First-principles data

crystal  case  method  remark  per-cell infrared absorption intensity for light polarized normal to the surface [km/mol]
α-cristobalite SiO2(101) with a single-silanol density of 4.9 nm⁻²  band of the bend of OH bonded to Si (mixed with the Si-O stretch of OH bonded to Si; motion of the slab's own bonds; 2 modes per cell) at the reacting site before the step Ru(chd)(CO)3 → Ru(chd)(CO)2* + CO (chd = 1,3-cyclohexadiene), 1.6 nm² cell  DFT (PBEsol)  not checked against measurements  25